When an AlCCrTa(11-20) slab (P-6m2, hexagonal) (film 4.5 angstroms in thickness) is calculated with PBEsol, the E_vac − E_F is 4.0 eV. When the (110) surface of FeIr2Rh (Pmm2) (4.3 Å film) is calculated with PBEsol (remark: not the ground state), the E_vac − E_F is 5.3 eV. We ran r2SCAN on a (110) film of ZrAu2Ga (about 9 Å thick, with Ag for the outermost Au) and found that its E_vac − E_F is 4.4 eV. When a CoNi2(001) slab (Immm, orthorhombic) (film 14.7 angstroms in thickness) is calculated with HISS (remark: doubtful: the cells may be in different spin or electronic states, so their differences needn't come from the stated change), the E_vac − E_F is 4.2 eV. When an In3Ni(100) slab (P42/mnm, tetragonal) (film 13.5 angstroms in thickness) is calculated with HSEsol, the E_vac − E_F is 4.3 eV. We ran r2SCAN on a (100) film of Rb3NiO2 (about 9 Å thick, with Na for the outermost Rb) and found that its E_vac − E_F is 2.5 eV. We ran SOGGA on a Cs3O4Pt(100) slab (I4/mmm, tetragonal) (film 6.7 angstroms in thickness) and found that its E_vac − E_F is 3.6 eV. When a Ge6NiY2(010) slab (Amm2, orthorhombic) (film 7.9 angstroms in thickness) is calculated with HSE06, the E_vac − E_F is 4.2 eV. When the (10-10) surface of CoNi3 (R-3m) (4.2 Å film) is calculated with PBEsol, the E_vac − E_F is 4.9 eV. We ran r2SCAN on the (100) surface of CaZrP (P4/nmm) (10.3 Å film) and found that its E_vac − E_F is 3.5 eV. We ran BEEF-vdW on an AuMg4PdPt2(10-10) slab (R-3m, rhombohedral) (film 6.5 angstroms in thickness) and found that its E_vac − E_F is 4.1 eV. We ran r²SCAN+SOC on a Ge3La2Zn6(10-10) slab (P-62m, hexagonal) (film 6.6 angstroms in thickness) and found that its E_vac − E_F is 3.2 eV.